Computed values

amorphous In-Ga-Zn oxide (In:Ga:Zn = 1:2:1), Ga atom (neighbours O at 1.85, 1.86 and 1.93 Å; H at 1.54 Å; nearest metal Ga at 2.86 Å; 1.54 Å from the defect) at interstitial H (charge -1; as H on metal; nearest metals Ga at 1.5 Å, Ga at 2.7 Å, In at 2.8 Å, Ga at 3.0 Å and Ga at 3.0 Å) | HSE06 on r²SCAN geometries (remark: such values missed their lab check; a learned potential made the glass; usually not the lowest form at this charge; includes a lasting rearrangement of the glass) | NQCC C_Q for Ga-71 25.0 MHz | η_Q 0.69
amorphous InGaZnO4 (cooled at 3 K/ps), Ga atom (bonded to 4 O at 1.83 to 1.88 Å) (the lower in coupling of 2 such), defect-free, quenched sample 8 | DFT-r2SCAN (remark: such values missed their lab check; a learned potential made the glass) | NQCC C_Q for Ga-71 -15.5 MHz | η_Q 0.87
a-In-Ga-O (cation ratio In:Ga = 1:1), Ga atom (bonded to 4 O; 2.99 Å from the defect) at an O vacancy holding one H (charge +1; as H on metal; the missing O was bonded to 1 In and 2 Ga; nearest metals Ga at 1.8 Å, In at 2.0 Å, Ga at 2.7 Å, Ga at 3.0 Å and In at 3.2 Å) | DFT-r2SCAN (remark: such values missed their lab check; a learned potential made the glass) | NQCC C_Q for Ga-71 9.8 MHz | η_Q 0.70
amorphous Ga2O3, Ga atom (bonded to 5 O; 3.57 Å from the defect) at an O vacancy (charge 0; the missing O was bonded to 3 Ga; nearest metals Ga at 1.5 Å, Ga at 1.7 Å, Ga at 2.2 Å, Ga at 3.3 Å and Ga at 3.5 Å) | DFT-r2SCAN (remark: such values missed their lab check; a learned potential made the glass) | NQCC C_Q for Ga-71 8.2 MHz | η_Q 0.73
a-Ga-Zn-O (cation ratio Ga:Zn = 2:1), Ga atom (bonded to 4 O at 1.82 to 1.93 Å), quenched, defect-free, sample ID 1 | LAK on r²SCAN geometries (remark: such values missed their lab check; a learned potential made the glass; the sign means little, as η is near 1) | NQCC C_Q for Ga-71 22.7 MHz
non-crystalline In–Ga–Zn oxide with [In]:[Ga]:[Zn] = 1:1:4, Ga atom (bonded to 4 O; 2.84 Å from the defect) at interstitial H (charge -1; as a hydroxyl; nearest metals Ga at 2.4 Å, Zn at 2.5 Å, Zn at 2.6 Å, Ga at 2.8 Å and Ga at 3.0 Å) | DFT-r2SCAN (remark: such values missed their lab check; a learned potential made the glass; it may ionize in a larger cell; metals trap two of the electrons, and in HSE06 such forms are almost never as stable as charge +1) | NQCC C_Q for Ga-71 -11.6 MHz | η_Q 0.08
non-crystalline In–Ga–Zn oxide with [In]:[Ga]:[Zn] = 3:1:2, Ga atom (bonded to 4 O; 2.50 Å from the defect) at interstitial H (charge -1; as a hydroxyl; nearest metals Ga at 2.5 Å, In at 2.8 Å, Zn at 2.8 Å, Zn at 3.2 Å and Ga at 3.3 Å) | DFT-r2SCAN (remark: such values missed their lab check; a learned potential made the glass; it may ionize in a larger cell; metals trap two of the electrons, and in HSE06 such forms are almost never as stable as charge +1) | NQCC C_Q for Ga-71 25.2 MHz | η_Q 0.64
non-crystalline In–Ga–Zn oxide with [In]:[Ga]:[Zn] = 2:2:1, Ga atom (bonded to 4 O; 3.93 Å from the defect) at interstitial H (charge +1; as a hydroxyl; nearest metals Ga at 2.5 Å, Zn at 2.6 Å, In at 2.8 Å, In at 2.8 Å and In at 3.0 Å) | DFT-r2SCAN (remark: such values missed their lab check; a learned potential made the glass) | NQCC C_Q for Ga-71 -14.5 MHz | η_Q 0.71
amorphous In-Ga oxide (In:Ga = 3:1), Ga atom (bonded to 4 O; 3.84 Å from the defect) at an O vacancy holding one H (charge +1; as H on metal; the missing O was bonded to 4 In; nearest metals In at 2.1 Å, In at 2.2 Å, In at 2.3 Å, In at 3.0 Å and Ga at 3.3 Å) | LAK on r²SCAN geometries (remark: such values missed their lab check; a learned potential made the glass; the sign means little, as η is near 1) | NQCC C_Q for Ga-71 18.3 MHz
amorphous In-Ga-Zn oxide (In:Ga:Zn = 1:4:1), Ga atom (bonded to 4 O; 3.33 Å from the defect) at an O vacancy holding two H (charge +2; as one H on metal and a hydroxyl; the missing O was bonded to 1 In and 2 Ga; nearest metals Ga at 1.6 Å, Ga at 2.0 Å, In at 2.6 Å, Ga at 3.2 Å and Ga at 3.3 Å) | LAK on r²SCAN geometries (remark: such values missed their lab check; a learned potential made the glass) | NQCC C_Q for Ga-71 16.4 MHz
a-In-Ga-O (cation ratio In:Ga = 1:5), Ga atom (bonded to 6 O; 3.63 Å from the defect) at an O vacancy (charge 0; the missing O was bonded to 1 In and 3 Ga; nearest metals Ga at 1.3 Å, In at 2.2 Å, Ga at 2.4 Å, Ga at 3.0 Å and In at 3.5 Å) | LAK on r²SCAN geometries (remark: such values missed their lab check; a learned potential made the glass) | NQCC C_Q for Ga-71 -10.7 MHz
amorphous In-Ga-Zn oxide (In:Ga:Zn = 1:3:2), Ga atom (bonded to 4 O at 1.83 to 1.87 Å), defect-free, quenched sample 1 | LAK on r²SCAN geometries (remark: such values missed their lab check; a learned potential made the glass) | NQCC C_Q for Ga-71 26.3 MHz
non-crystalline In–Ga–Zn oxide with [In]:[Ga]:[Zn] = 3:2:1, Ga atom (bonded to 5 O; to 6 O without the defect; 2.37 Å from the defect) at an O vacancy holding one H (charge +1; as H on metal; the missing O was bonded to 2 In and 2 Ga; nearest metals In at 2.0 Å, Ga at 2.3 Å, In at 2.3 Å, Ga at 2.4 Å and In at 2.9 Å) | LAK on r²SCAN geometries (remark: such values missed their lab check; a learned potential made the glass) | NQCC C_Q for Ga-71 -9.4 MHz
amorphous In-Ga-Zn oxide (In:Ga:Zn = 2:1:3), Ga atom (bonded to 4 O; to 5 O without the defect; 3.86 Å from the defect) at interstitial H (charge +1; as a hydroxyl; nearest metals Zn at 2.4 Å, Zn at 2.4 Å, In at 2.7 Å, In at 2.8 Å and In at 2.8 Å) | LAK on r²SCAN geometries (remark: such values missed their lab check; a learned potential made the glass) | NQCC C_Q for Ga-71 -10.8 MHz
a-Ga-Zn-O (cation ratio Ga:Zn = 5:1), Ga atom (bonded to 5 O; 3.81 Å from the defect) at interstitial H (charge -1; as a hydroxyl; nearest metals Ga at 2.4 Å, Ga at 2.4 Å, Zn at 2.9 Å, Ga at 2.9 Å and Ga at 3.3 Å) | HSE06 on r²SCAN geometries (remark: such values missed their lab check; a learned potential made the glass; metals trap two of the electrons, and in HSE06 such forms are almost never as stable as charge +1) | NQCC C_Q for Ga-71 17.8 MHz
non-crystalline In–Ga–Zn oxide with [In]:[Ga]:[Zn] = 1:3:6, Ga atom (bonded to 4 O; 3.64 Å from the defect) at an O vacancy holding two H (charge 0; as two H on metals; the missing O was bonded to 1 Ga and 3 Zn; nearest metals Zn at 2.0 Å, Zn at 2.1 Å, Ga at 2.6 Å, Zn at 2.8 Å and Zn at 3.3 Å) | HSE06 on r²SCAN geometries (remark: such values missed their lab check; a learned potential made the glass) | NQCC C_Q for Ga-71 -24.5 MHz